formula; symmetry; system; method; ΔE_sub [eV]
Pd₅Sn₂; C2/c, No. 15; point defect Bi_{Sn}, 1/8 substitution; DFT (PBEsol); 0.91